Calculated properties

- β-MoB₂ (R-3m, No. 166), (11-20) surface plane, film thickness 6.0 Å: GGA-PBEsol (remark: doubtful: it includes the strain energy of another functional's geometry) E_surf 3.45 J/m^2
- Mo₄S₅Se₃ (Pm, No. 6), neutral antisite selenium on the sulfur sublattice (site 4 of 5), 24 atoms per supercell, pure elements as reference: DFT-LDA (remark: doubtful: it includes the strain energy of another functional's geometry) formation energy E_f 0.71 eV